compound & case & functional & remark & ZPVE correction to ΔE$_{coads}$ of the two molecules in the pre-reaction state [eV] \\
\hline
fluorinated (110) surface of rutile GeO$_2$, with terminal and bridging F at 5.6 and 5.6 nm⁻² respectively & etch step *GeF2 + *O + HF(g) + H2O(g) → *GeF2-F + *O-H + H2O(g) (HF splitting its H-F bond over GeF2 and O, with H2O as the proton's relay), at a site with one Ge that starts bonded to O at 1.84, O at 1.84, O at 1.86, O at 1.86, F at 1.92 and F at 1.92 Å, 1.07 nm² cell & r2SCAN+rVV10 & sensitive to the slab's thickness & 0.16 \\
α-quartz SiO2(0001) with 9.7 geminal silanols per nm² & etch step (*O)SiF3 + HCl(g) + NH3(g) → *OH + NH3(g) + SiClF3(g) (HCl breaking the last Si-O back bond, with NH3 as the proton's relay; once the site has reacted with 1 HF), 1.44 nm² cell & r2SCAN+rVV10 & a proton is already shared or passed in the adsorbed state & 0.28 \\